Relaxed structures from a DFT study of N2O adsorbed on Rh(111) precovered with 3.0 CH2CHCH2 per nm²

They can include metastable forms and reference structures, such as a clean host or a free molecule. Learned potentials proposed many of the starting structures, and made any amorphous part.

A slab (C9H15N2ORh64), relaxed in rev-vdW-DF2 with the first 32 atoms held:
91
Lattice="10.7803 0 0 -5.3901 9.336 0 0 0 22.5" pbc="T T F"
Rh 0 1.556 6
Rh 2.695 1.556 6
Rh 5.39 1.556 6
Rh 8.085 1.556 6
Rh -1.347 3.89 6
Rh 1.347 3.89 6
Rh 4.043 3.89 6
Rh 6.738 3.89 6
Rh -2.695 6.224 6
Rh 0 6.224 6
Rh 2.695 6.224 6
Rh 5.39 6.224 6
Rh -4.043 8.558 6
Rh -1.348 8.558 6
Rh 1.348 8.558 6
Rh 4.043 8.558 6
Rh 1.347 0.778 8.2
Rh 4.043 0.778 8.2
Rh 6.738 0.778 8.2
Rh 9.433 0.778 8.2
Rh 0 3.112 8.2
Rh 2.695 3.112 8.2
Rh 5.39 3.112 8.2
Rh 8.085 3.112 8.2
Rh -1.347 5.446 8.2
Rh 1.347 5.446 8.2
Rh 4.043 5.446 8.2
Rh 6.738 5.446 8.2
Rh -2.695 7.78 8.2
Rh 0 7.78 8.2
Rh 2.695 7.78 8.2
Rh 5.39 7.78 8.2
Rh 0.009 0.003 10.358
Rh 2.695 0.004 10.38
Rh 5.396 0.002 10.356
Rh 8.078 0.003 10.379
Rh 1.347 2.339 10.393
Rh 4.029 2.323 10.388
Rh 6.734 2.34 10.394
Rh 9.428 2.322 10.376
Rh 0.002 4.67 10.38
Rh 2.681 4.664 10.359
Rh 5.38 4.677 10.392
Rh 8.071 4.665 10.364
Rh -4.048 7.01 10.39
Rh -1.343 6.998 10.37
Rh 1.337 7.008 10.394
Rh 4.03 7 10.361
Rh -0.015 1.567 12.499
Rh 5.374 1.575 12.503
Rh -1.368 3.883 12.49
Rh 4.003 3.882 12.513
Rh -2.687 6.23 12.496
Rh 2.702 6.228 12.497
Rh -1.329 8.549 12.496
Rh 4.059 8.544 12.5
Rh 1.328 3.905 12.627
Rh 6.734 3.907 12.587
Rh 5.369 6.227 12.636
Rh -4.033 8.563 12.602
Rh 1.361 8.572 12.615
Rh 2.709 1.537 12.727
Rh 8.099 1.55 12.696
Rh -0.019 6.228 12.721
O 6.721 4.077 14.647
N 5.437 5.94 14.594
C 1.885 0.919 14.74
C 7.258 1.046 14.704
C 1.028 4.245 14.692
C 0.699 5.666 14.742
C -3.845 8.839 14.686
C 1.61 8.948 14.684
C 3.215 1.421 14.808
C 8.557 1.619 14.793
C -0.631 6.169 14.783
H 6.414 1.72 14.899
H 4.022 0.703 15.001
H 9.397 0.962 15.045
H 1.068 1.612 14.971
H 0.206 3.588 15.015
H -1.456 5.468 14.963
H 1.518 6.344 15.004
H -3.053 8.155 15.022
H 2.458 8.335 15.026
H 8.636 2.651 15.142
H -4.822 8.569 15.105
H 3.399 2.418 15.215
H 1.982 3.994 15.173
N 6.01 5.076 15.216
H -0.808 7.173 15.177
H 0.665 8.655 15.159

A slab (C9H15N2ORh64), relaxed in rev-vdW-DF2 with the first 32 atoms held:
91
Lattice="10.7803 0 0 -5.3901 9.336 0 0 0 22.5" pbc="T T F"
Rh 0 1.556 6
Rh 2.695 1.556 6
Rh 5.39 1.556 6
Rh 8.085 1.556 6
Rh -1.347 3.89 6
Rh 1.347 3.89 6
Rh 4.043 3.89 6
Rh 6.738 3.89 6
Rh -2.695 6.224 6
Rh 0 6.224 6
Rh 2.695 6.224 6
Rh 5.39 6.224 6
Rh -4.043 8.558 6
Rh -1.348 8.558 6
Rh 1.348 8.558 6
Rh 4.043 8.558 6
Rh 1.347 0.778 8.2
Rh 4.043 0.778 8.2
Rh 6.738 0.778 8.2
Rh 9.433 0.778 8.2
Rh 0 3.112 8.2
Rh 2.695 3.112 8.2
Rh 5.39 3.112 8.2
Rh 8.085 3.112 8.2
Rh -1.347 5.446 8.2
Rh 1.347 5.446 8.2
Rh 4.043 5.446 8.2
Rh 6.738 5.446 8.2
Rh -2.695 7.78 8.2
Rh 0 7.78 8.2
Rh 2.695 7.78 8.2
Rh 5.39 7.78 8.2
Rh -5.378 9.327 10.345
Rh 2.713 0.003 10.394
Rh 5.381 0.005 10.38
Rh -1.337 2.32 10.368
Rh 1.332 2.326 10.399
Rh 4.031 2.347 10.353
Rh 6.73 2.354 10.366
Rh 0.007 4.668 10.381
Rh 2.688 4.665 10.385
Rh 5.385 4.686 10.445
Rh 8.074 4.669 10.385
Rh -4.031 6.99 10.358
Rh -1.355 7.003 10.391
Rh 1.337 7.005 10.354
Rh 4.045 6.996 10.356
Rh 2.678 9.33 10.389
Rh 2.685 1.544 12.505
Rh 5.371 1.597 12.491
Rh 8.048 1.569 12.496
Rh -1.343 3.872 12.497
Rh -0.004 6.211 12.5
Rh 2.649 6.238 12.504
Rh -3.975 8.543 12.542
Rh -0.042 1.525 12.598
Rh 4.005 3.91 12.623
Rh -2.67 6.18 12.617
Rh 5.344 6.263 12.607
Rh 1.317 8.576 12.611
Rh 3.935 8.587 12.564
Rh 1.315 3.881 12.708
Rh 6.73 3.894 12.728
Rh -1.352 8.589 12.724
N 5.477 8.001 13.878
O -0.193 0.798 14.564
N 4.71 8.866 14.565
C 2.22 3.312 14.685
C 3.559 3.888 14.693
C -2.824 5.748 14.686
C -0.277 8.139 14.745
C 1.103 8.585 14.707
H 2.135 2.224 14.831
C 7.133 3.341 14.781
C 1.017 4.064 14.814
C 6.897 4.743 14.756
C -1.399 9.013 14.818
H 8.155 2.975 14.944
H -0.449 7.074 14.936
H 4.192 0.734 15.027
H 5.903 5.102 15.04
H -1.841 5.378 15.014
H 6.673 0.275 15.052
H 0.116 3.538 15.143
H 3.604 4.926 15.056
H 1.09 5.111 15.129
H 1.847 7.878 15.095
H 6.357 2.68 15.174
H 4.322 3.247 15.154
H -3.094 6.703 15.154
H -2.34 8.647 15.234

A slab (C9H15N2ORh64), relaxed in rev-vdW-DF2 with the first 32 atoms held:
91
Lattice="10.7803 0 0 -5.3901 9.336 0 0 0 22.5" pbc="T T F"
Rh 0 1.556 6
Rh 2.695 1.556 6
Rh 5.39 1.556 6
Rh 8.085 1.556 6
Rh -1.347 3.89 6
Rh 1.347 3.89 6
Rh 4.043 3.89 6
Rh 6.738 3.89 6
Rh -2.695 6.224 6
Rh 0 6.224 6
Rh 2.695 6.224 6
Rh 5.39 6.224 6
Rh -4.043 8.558 6
Rh -1.348 8.558 6
Rh 1.348 8.558 6
Rh 4.043 8.558 6
Rh 1.347 0.778 8.2
Rh 4.043 0.778 8.2
Rh 6.738 0.778 8.2
Rh 9.433 0.778 8.2
Rh 0 3.112 8.2
Rh 2.695 3.112 8.2
Rh 5.39 3.112 8.2
Rh 8.085 3.112 8.2
Rh -1.347 5.446 8.2
Rh 1.347 5.446 8.2
Rh 4.043 5.446 8.2
Rh 6.738 5.446 8.2
Rh -2.695 7.78 8.2
Rh 0 7.78 8.2
Rh 2.695 7.78 8.2
Rh 5.39 7.78 8.2
Rh 9.432 2.333 10.34
Rh 2.688 0.003 10.363
Rh 5.375 0.008 10.382
Rh 1.352 2.344 10.389
Rh 4.037 2.334 10.392
Rh 6.72 2.339 10.377
Rh -0.004 4.673 10.382
Rh 2.699 4.661 10.362
Rh 5.385 4.674 10.396
Rh 8.06 4.672 10.383
Rh -1.341 6.99 10.389
Rh 1.336 7.001 10.359
Rh 4.036 7.003 10.39
Rh 6.726 6.997 10.365
Rh 2.694 9.324 10.372
Rh 5.389 9.327 10.377
Rh -0.028 1.568 12.496
Rh 8.099 1.551 12.493
Rh -1.373 3.87 12.498
Rh 4.018 3.912 12.507
Rh -2.717 6.193 12.512
Rh 2.678 6.229 12.494
Rh -4.026 8.562 12.537
Rh 1.318 8.56 12.5
Rh 2.679 1.582 12.597
Rh 5.413 1.552 12.607
Rh 1.316 3.879 12.615
Rh 5.349 6.25 12.647
Rh -1.347 8.561 12.584
Rh 6.741 3.882 12.718
Rh -0.016 6.222 12.689
Rh 4.023 8.583 12.719
N -2.69 8.417 14.17
O 2.559 1.268 14.633
C 5.707 1.829 14.684
C 5.946 3.265 14.729
C 1.12 4.062 14.707
C 0.991 5.502 14.713
C 5.081 6.696 14.708
C 4.77 8.124 14.748
C 7.236 3.861 14.805
C -0.233 6.223 14.807
C 3.466 8.685 14.795
H 1.921 6.069 14.854
N 2.661 0.004 15.029
H 6.563 1.215 14.996
H 8.094 3.211 15.015
H 0.232 3.502 15.032
H 5.077 3.897 14.95
H 2.602 8.051 15.021
H 5.601 8.795 14.985
H 8.755 0.382 15.141
H 4.763 1.508 15.135
H 2.052 3.653 15.115
H -1.135 5.671 15.091
H 4.273 6.043 15.072
H 7.334 4.875 15.197
H 6.049 6.457 15.165
H -0.208 7.256 15.166

A slab (C9H15N2ORh64), relaxed in rev-vdW-DF2 with the first 32 atoms held:
91
Lattice="10.7803 0 0 -5.3901 9.336 0 0 0 22.5" pbc="T T F"
Rh 0 1.556 6
Rh 2.695 1.556 6
Rh 5.39 1.556 6
Rh 8.085 1.556 6
Rh -1.347 3.89 6
Rh 1.347 3.89 6
Rh 4.043 3.89 6
Rh 6.738 3.89 6
Rh -2.695 6.224 6
Rh 0 6.224 6
Rh 2.695 6.224 6
Rh 5.39 6.224 6
Rh -4.043 8.558 6
Rh -1.348 8.558 6
Rh 1.348 8.558 6
Rh 4.043 8.558 6
Rh 1.347 0.778 8.2
Rh 4.043 0.778 8.2
Rh 6.738 0.778 8.2
Rh 9.433 0.778 8.2
Rh 0 3.112 8.2
Rh 2.695 3.112 8.2
Rh 5.39 3.112 8.2
Rh 8.085 3.112 8.2
Rh -1.347 5.446 8.2
Rh 1.347 5.446 8.2
Rh 4.043 5.446 8.2
Rh 6.738 5.446 8.2
Rh -2.695 7.78 8.2
Rh 0 7.78 8.2
Rh 2.695 7.78 8.2
Rh 5.39 7.78 8.2
Rh -5.381 9.333 10.347
Rh 2.697 0.004 10.393
Rh 8.073 0.023 10.378
Rh 1.35 2.342 10.378
Rh 4.033 2.342 10.353
Rh 6.73 2.341 10.384
Rh 9.417 2.338 10.362
Rh -0.003 4.656 10.38
Rh 2.686 4.679 10.387
Rh 5.392 4.669 10.399
Rh 8.074 4.677 10.387
Rh -4.037 7 10.375
Rh -1.362 7.005 10.382
Rh 1.345 7.006 10.359
Rh 4.048 6.995 10.391
Rh -0.024 9.332 10.373
Rh -0.021 1.546 12.496
Rh 5.35 1.545 12.496
Rh -1.348 3.89 12.5
Rh 4.033 3.889 12.499
Rh 0 6.214 12.491
Rh -4.079 8.582 12.503
Rh 1.338 8.571 12.497
Rh 4.038 8.6 12.501
Rh 2.668 1.562 12.623
Rh 6.699 3.869 12.62
Rh -2.695 6.221 12.604
Rh 2.674 6.256 12.566
Rh 8.081 1.553 12.699
Rh 1.324 3.898 12.698
Rh 5.363 6.247 12.653
Rh -1.34 8.539 12.718
N 5.012 6.358 14.605
O 2.751 6.537 14.606
C 2.459 1.925 14.694
C 7.898 2.627 14.719
C 2.258 3.366 14.694
C 6.653 3.375 14.677
C -2.465 6.517 14.684
C -2.109 7.929 14.737
C 8.005 1.211 14.808
C 0.985 3.991 14.809
C -0.776 8.42 14.79
H 5.758 2.784 14.926
H 8.805 3.216 14.907
H 3.142 3.996 14.861
H 1.593 1.347 15.049
H -1.672 5.831 15.019
H 0.042 7.709 14.97
H -2.922 8.62 14.984
H 7.113 0.632 15.072
H 0.14 3.363 15.106
H 0.953 5.029 15.149
H -3.45 6.295 15.11
H 4.796 0.081 15.199
H 8.943 0.775 15.163
H 3.4 1.603 15.156
H 6.652 4.35 15.176
N 3.966 6.458 15.207

A slab (C9H15N2ORh64), relaxed in rev-vdW-DF2 with the first 32 atoms held:
91
Lattice="10.7803 0 0 -5.3901 9.336 0 0 0 22.5" pbc="T T F"
Rh 0 1.556 6
Rh 2.695 1.556 6
Rh 5.39 1.556 6
Rh 8.085 1.556 6
Rh -1.347 3.89 6
Rh 1.347 3.89 6
Rh 4.043 3.89 6
Rh 6.738 3.89 6
Rh -2.695 6.224 6
Rh 0 6.224 6
Rh 2.695 6.224 6
Rh 5.39 6.224 6
Rh -4.043 8.558 6
Rh -1.348 8.558 6
Rh 1.348 8.558 6
Rh 4.043 8.558 6
Rh 1.347 0.778 8.2
Rh 4.043 0.778 8.2
Rh 6.738 0.778 8.2
Rh 9.433 0.778 8.2
Rh 0 3.112 8.2
Rh 2.695 3.112 8.2
Rh 5.39 3.112 8.2
Rh 8.085 3.112 8.2
Rh -1.347 5.446 8.2
Rh 1.347 5.446 8.2
Rh 4.043 5.446 8.2
Rh 6.738 5.446 8.2
Rh -2.695 7.78 8.2
Rh 0 7.78 8.2
Rh 2.695 7.78 8.2
Rh 5.39 7.78 8.2
Rh -0.003 0.005 10.351
Rh 8.079 0.02 10.382
Rh 1.341 2.341 10.354
Rh 6.736 2.332 10.37
Rh 9.419 2.345 10.384
Rh 4.048 2.357 10.38
Rh -2.691 4.675 10.367
Rh -0.013 4.679 10.39
Rh 2.692 4.669 10.366
Rh 5.387 4.668 10.386
Rh -1.347 7.008 10.384
Rh 1.347 6.996 10.374
Rh 4.04 7.003 10.368
Rh 6.732 6.992 10.374
Rh -2.681 9.327 10.386
Rh -0.012 9.332 10.372
Rh 0.022 1.55 12.51
Rh 2.669 1.566 12.51
Rh 5.379 1.555 12.504
Rh 1.324 3.884 12.51
Rh 6.725 3.89 12.499
Rh -2.726 6.227 12.511
Rh 2.669 6.236 12.516
Rh -4.078 8.566 12.521
Rh 1.365 8.567 12.496
Rh 4.048 8.563 12.514
Rh -1.353 3.889 12.619
Rh 0 6.242 12.627
Rh 5.394 6.226 12.63
Rh 8.086 1.548 12.727
Rh 4.016 3.884 12.703
Rh -1.37 8.576 12.723
C 8.083 2.571 14.719
C -1.633 3.571 14.691
C 3.997 5.035 14.685
C 5.171 5.894 14.702
C -0.052 6.745 14.685
C -1.217 7.623 14.737
C 8.285 1.167 14.822
C 4.011 3.618 14.82
H 3.022 5.537 14.807
C -1.142 9.042 14.8
H 7.07 2.947 14.914
H 5.217 0.172 15.011
H -2.185 7.156 14.966
H 0.893 7.241 14.957
H 9.286 0.79 15.054
H 3.096 3.117 15.146
H -0.663 3.228 15.077
H -1.934 4.541 15.108
H 6.089 5.418 15.078
H 5.01 6.891 15.129
H 3.388 0.271 15.164
H 7.472 0.538 15.195
H 4.936 3.135 15.152
H -0.164 5.779 15.191
N -4.503 8.942 16.17
N 1.029 0.724 16.316
O 1.182 1.896 16.449

A slab (C9H15N2ORh64), relaxed in rev-vdW-DF2 with the first 32 atoms held:
91
Lattice="10.7803 0 0 -5.3901 9.336 0 0 0 25" pbc="T T F"
Rh 0 1.556 6
Rh 2.695 1.556 6
Rh 5.39 1.556 6
Rh 8.085 1.556 6
Rh -1.347 3.89 6
Rh 1.347 3.89 6
Rh 4.043 3.89 6
Rh 6.738 3.89 6
Rh -2.695 6.224 6
Rh 0 6.224 6
Rh 2.695 6.224 6
Rh 5.39 6.224 6
Rh -4.043 8.558 6
Rh -1.348 8.558 6
Rh 1.348 8.558 6
Rh 4.043 8.558 6
Rh 1.347 0.778 8.2
Rh 4.043 0.778 8.2
Rh 6.738 0.778 8.2
Rh 9.433 0.778 8.2
Rh 0 3.112 8.2
Rh 2.695 3.112 8.2
Rh 5.39 3.112 8.2
Rh 8.085 3.112 8.2
Rh -1.347 5.446 8.2
Rh 1.347 5.446 8.2
Rh 4.043 5.446 8.2
Rh 6.738 5.446 8.2
Rh -2.695 7.78 8.2
Rh 0 7.78 8.2
Rh 2.695 7.78 8.2
Rh 5.39 7.78 8.2
Rh -0.003 9.334 10.347
Rh 8.095 0.008 10.381
Rh 1.335 2.349 10.358
Rh 4.039 2.348 10.358
Rh 6.742 2.339 10.373
Rh 9.42 2.337 10.387
Rh -2.694 4.667 10.362
Rh -0.015 4.675 10.4
Rh 2.686 4.687 10.366
Rh 5.394 4.691 10.392
Rh -1.342 6.991 10.377
Rh 1.346 6.995 10.385
Rh 4.036 6.997 10.398
Rh 6.732 7.002 10.385
Rh -2.707 9.325 10.374
Rh 5.387 9.328 10.361
Rh 0.024 1.552 12.51
Rh 2.689 1.565 12.52
Rh 5.352 1.557 12.513
Rh 1.348 3.864 12.512
Rh 4.024 3.885 12.525
Rh 6.703 3.887 12.508
Rh -2.681 6.22 12.5
Rh -1.357 8.582 12.511
Rh 1.323 8.593 12.494
Rh 4.021 8.568 12.502
Rh -1.363 3.868 12.624
Rh 2.671 6.231 12.631
Rh -4.034 8.567 12.623
Rh 8.063 1.543 12.721
Rh -0.018 6.246 12.725
Rh 5.41 6.225 12.726
C 8.036 2.533 14.707
C -1.615 3.459 14.688
C 0.846 5.855 14.738
C 2.236 6.299 14.697
C 5.532 7.263 14.738
C -4.198 8.274 14.702
C 8.163 1.12 14.817
C 5.776 5.863 14.807
C -0.268 6.738 14.8
H 7.04 2.967 14.883
H -0.673 3.014 15.045
H 0.681 4.798 14.975
H 6.806 5.538 15.001
H 2.379 7.338 15.03
H 4.519 7.613 14.962
H -0.086 7.8 15.004
H 9.139 0.706 15.095
H -3.214 7.937 15.057
H -4.479 9.247 15.126
H 7.302 0.536 15.156
H -1.822 4.427 15.162
H 5.013 5.196 15.214
H 2.939 5.602 15.17
H -1.221 6.371 15.189
O 4.306 3.084 16.784
N 4.407 1.907 16.925
N 4.501 0.784 17.062

A slab (C9H15N2ORh64), relaxed in rev-vdW-DF2 with the first 32 atoms held:
91
Lattice="10.7803 0 0 -5.3901 9.336 0 0 0 25" pbc="T T F"
Rh 0 1.556 6
Rh 2.695 1.556 6
Rh 5.39 1.556 6
Rh 8.085 1.556 6
Rh -1.347 3.89 6
Rh 1.347 3.89 6
Rh 4.043 3.89 6
Rh 6.738 3.89 6
Rh -2.695 6.224 6
Rh 0 6.224 6
Rh 2.695 6.224 6
Rh 5.39 6.224 6
Rh -4.043 8.558 6
Rh -1.348 8.558 6
Rh 1.348 8.558 6
Rh 4.043 8.558 6
Rh 1.347 0.778 8.2
Rh 4.043 0.778 8.2
Rh 6.738 0.778 8.2
Rh 9.433 0.778 8.2
Rh 0 3.112 8.2
Rh 2.695 3.112 8.2
Rh 5.39 3.112 8.2
Rh 8.085 3.112 8.2
Rh -1.347 5.446 8.2
Rh 1.347 5.446 8.2
Rh 4.043 5.446 8.2
Rh 6.738 5.446 8.2
Rh -2.695 7.78 8.2
Rh 0 7.78 8.2
Rh 2.695 7.78 8.2
Rh 5.39 7.78 8.2
Rh 1.354 2.335 10.348
Rh 5.376 0.012 10.406
Rh 8.078 0.017 10.37
Rh 4.052 2.337 10.403
Rh 6.734 2.328 10.393
Rh 9.423 2.34 10.38
Rh -2.697 4.671 10.376
Rh -0.019 4.665 10.38
Rh 2.695 4.678 10.382
Rh 5.389 4.656 10.364
Rh -1.346 7.017 10.361
Rh 1.349 7.002 10.382
Rh 4.025 7.001 10.361
Rh 6.726 7.006 10.364
Rh -5.382 9.327 10.371
Rh -2.694 9.334 10.386
Rh 0.027 1.561 12.499
Rh 2.668 1.589 12.512
Rh 1.326 3.884 12.5
Rh 6.714 3.922 12.506
Rh -2.716 6.219 12.497
Rh -0.021 6.235 12.509
Rh 5.378 6.241 12.486
Rh 1.346 8.564 12.515
Rh 4.029 8.557 12.494
Rh 8.138 1.537 12.622
Rh 4.015 3.923 12.644
Rh -1.364 8.549 12.635
Rh 5.386 1.565 12.688
Rh -1.355 3.915 12.711
Rh 2.667 6.247 12.722
Rh -4.064 8.563 12.724
N 5.43 1.637 14.676
C 8.644 1.799 14.661
C 8.615 3.254 14.717
C 3.808 4.351 14.705
C 3.505 5.78 14.722
C -3.205 7.934 14.694
C -1.819 8.393 14.695
C -1.007 4.073 14.816
C 2.199 6.337 14.81
H -3.382 6.858 14.845
C -4.317 8.813 14.826
H 9.63 1.368 14.893
H 7.64 3.726 14.908
H 4.354 6.451 14.911
H 3.678 0.062 15.116
H 1.27 0.514 15.121
H -0.056 3.6 15.085
H 3.002 3.705 15.087
H 4.784 4.116 15.148
H 1.364 5.675 15.063
H -1.094 7.681 15.114
H 7.848 1.272 15.199
H -1.122 5.103 15.169
H 2.085 7.369 15.154
H 5.504 8.418 15.174
N 5.431 1.696 15.818
O 5.435 1.754 17.02

A slab (C9H15Rh64), relaxed in rev-vdW-DF2 with the first 32 atoms held:
88
Lattice="10.7803 0 0 -5.3901 9.336 0 0 0 22.5" pbc="T T F"
Rh 0 1.556 6
Rh 2.695 1.556 6
Rh 5.39 1.556 6
Rh 8.085 1.556 6
Rh -1.347 3.89 6
Rh 1.347 3.89 6
Rh 4.043 3.89 6
Rh 6.738 3.89 6
Rh -2.695 6.224 6
Rh 0 6.224 6
Rh 2.695 6.224 6
Rh 5.39 6.224 6
Rh -4.043 8.558 6
Rh -1.348 8.558 6
Rh 1.348 8.558 6
Rh 4.043 8.558 6
Rh 1.347 0.778 8.2
Rh 4.043 0.778 8.2
Rh 6.738 0.778 8.2
Rh 9.433 0.778 8.2
Rh 0 3.112 8.2
Rh 2.695 3.112 8.2
Rh 5.39 3.112 8.2
Rh 8.085 3.112 8.2
Rh -1.347 5.446 8.2
Rh 1.347 5.446 8.2
Rh 4.043 5.446 8.2
Rh 6.738 5.446 8.2
Rh -2.695 7.78 8.2
Rh 0 7.78 8.2
Rh 2.695 7.78 8.2
Rh 5.39 7.78 8.2
Rh 1.337 7.009 10.346
Rh 0.011 0.002 10.354
Rh 2.7 0.008 10.397
Rh 8.071 0.026 10.386
Rh 1.349 2.342 10.386
Rh 4.035 2.33 10.358
Rh 6.733 2.338 10.387
Rh 9.419 2.336 10.368
Rh -0.004 4.655 10.386
Rh 2.685 4.662 10.364
Rh 5.394 4.655 10.382
Rh 8.079 4.674 10.39
Rh -4.03 7 10.366
Rh -1.363 7.004 10.386
Rh 4.043 7.002 10.358
Rh -0.024 9.333 10.381
Rh -0.021 1.541 12.504
Rh 5.357 1.545 12.503
Rh -1.345 3.891 12.506
Rh 4.037 3.918 12.504
Rh 0.019 6.219 12.501
Rh 5.371 6.238 12.522
Rh 2.693 6.254 12.504
Rh -4.082 8.577 12.51
Rh 1.352 8.552 12.508
Rh 4.042 8.55 12.518
Rh 2.673 1.573 12.625
Rh 6.691 3.885 12.635
Rh -2.705 6.226 12.615
Rh 8.086 1.547 12.71
Rh 1.334 3.919 12.719
Rh -1.335 8.54 12.728
C 2.492 1.981 14.69
C 7.927 2.626 14.716
C 2.308 3.426 14.685
C 6.687 3.387 14.688
C -2.532 6.556 14.692
C -2.157 7.965 14.736
C 8.014 1.21 14.819
H 3.209 4.044 14.825
C 1.046 4.071 14.826
C -0.817 8.435 14.808
H 8.843 3.206 14.894
H 5.792 2.803 14.953
H -0.018 7.71 15.003
H -2.962 8.673 14.962
H 7.114 0.649 15.09
H 1.621 1.421 15.065
H 3.434 1.651 15.147
H -1.763 5.86 15.06
H -3.525 6.354 15.113
H 4.768 0.097 15.211
H 8.95 0.763 15.165
H 0.197 3.462 15.155
H 6.714 4.352 15.205
H 1.021 5.112 15.157
